Q: What does PBEsol (partly with r²SCAN force constants) + T-matrix and Boltzmann transport give for a N-for-O substitution in wurtzite zinc oxide (P6₃mc) (charge +1, 2 unpaired electrons, no free-carrier scattering, 1e20 defects/cm³, averaged over directions) (remark: the same calculation in r2SCAN missed its lab check on dopants that give free carriers; the defect's scattering is probably a little low; leaves out scattering by the defect's spin or reorientation; from a small supercell, whose images affect the defect strongly; sensitive to a small gap between the defect's levels)?
A: The lattice thermal conductivity at 200 K is 51.8 W/(m K), the lattice thermal conductivity at 400 K is 25.6 W/(m K) and the lattice thermal conductivity at 600 K is 16.3 W/(m K).

Task: estimate the PBEsol (partly with r²SCAN force constants) + T-matrix and Boltzmann transport result for a Pd-for-Ga substitution in β-gallium oxide (C2/m) (octahedral Ga site, charge +1, no free-carrier scattering, 1e20 defects/cm³, averaged over directions) (remark: the same calculation in r2SCAN missed its lab check on dopants that give free carriers; the defect's scattering is probably a little low).
Answer: lattice thermal conductivity at 200 K 26.0 W/(m K), lattice thermal conductivity at 400 K 11.7 W/(m K) and lattice thermal conductivity at 600 K 7.63 W/(m K)

Task: estimate the PBEsol (partly with r²SCAN force constants) + T-matrix and Boltzmann transport result for a Ni-for-Al substitution in 2H-aluminum nitride (charge -2, 1 unpaired electron, no free-carrier scattering, 1e20 defects/cm³, averaged over directions) (remark: the same calculation in r2SCAN missed its lab check on dopants that give free carriers; the defect's scattering is probably a little low; leaves out scattering by the defect's spin or reorientation; sensitive to a small gap between the defect's levels).
Answer: lattice thermal conductivity at 200 K 158 W/(m K), lattice thermal conductivity at 400 K 92.2 W/(m K) and lattice thermal conductivity at 600 K 67.8 W/(m K)

Q: What does r²SCAN + T-matrix and Boltzmann transport give for interstitial B in wurtzite BeO (P63mc) (charge +3, no free-carrier scattering, 1e20 defects/cm³, averaged over directions) (remark: this method missed its lab check on dopants that give free carriers; the defect's scattering is probably a little low)?
A: The lattice thermal conductivity at 200 K is 218 W/(m K), the lattice thermal conductivity at 400 K is 114 W/(m K) and the lattice thermal conductivity at 600 K is 82.9 W/(m K).